Calculated properties

According to mTASK, the Te(Se)⁰ defect (site 2 of 4) in a sheet of Hf₂PtSe₄Te₂ (27-atom cell) (remark: doubtful) has an electron affinity of 4.19 eV.
According to LDA, the (100) surface of ZrTaSi (space group P4/nmm) (9.5 Å film) has a theoretical band gap of 0.00 eV.
According to r2SCAN+SOC, a neutral Al vacancy (next to 1 As and 3 P) in Al8P6AsSb (space group Amm2) (32-atom cell, from the pure elements) (remark: doubtful: it includes the strain energy of another functional's geometry) has a defect formation energy of 4.95 eV.
At the LAK level, the V(Hf)⁰ defect in Hf₂SnGeO₈ (space group C2/m, #12) (36-atom cell, from the pure elements) (remark: doubtful: it includes the strain energy of another functional's geometry) shows a defect formation energy of 17.45 eV.
According to OFR2, the Fe(Co) defect in BaCo₂P₄ (space group I4/mmm, #139) (1 in 8) has a density of states within about 0.4 eV of the Fermi level of 0.612 states/eV per atom.
At the PBEsol level, the (001) surface of RhTaO₄ (space group P2/c, #13) (10.2 Å film) shows a surface energy of 1.74 J/m2.
According to DD-r2SCANH, melilite-type strontium zinc silicate has a theoretical widest gap near the Fermi level of 7.796 eV and a theoretical gap between filled and empty levels of 7.796 eV.
According to PBEsol+U, the (010) surface of NiV₂O₆ (nickel metavanadate) (space group Amm2, #38) (10.7 Å film) has an ionization energy of 7.46 eV.
At the HSE06 level, the Ta(Sn) defect in Sr₂SnO₄ (strontium orthostannate) (space group P4₂/ncm, #138) (1 in 4) shows a substitution energy of -2.48 eV.
At the r2SCAN level, the Ag(Ni) defect in NiP₂ (nickel diphosphide) (space group Pnnm, #58) (12.5% Ag) shows a lattice constant a of 4.400 Å, a lattice constant b of 5.519 Å, a lattice constant c of 3.522 Å, a mean distance from the doped site to its 6 nearest neighbours of 2.442 Å and a change in volume per atom of 3.934 %.
At the r2SCAN level, CaTlSbCl₆ (space group P312, #149) shows an energy of formation of -1.61 eV/atom.
According to r2SCAN, the Ni(Cu)⁰ defect in ZrNi₄Cu (space group F4̄3m, #216) (24-atom cell, from the pure elements) has a defect formation energy of 0.25 eV.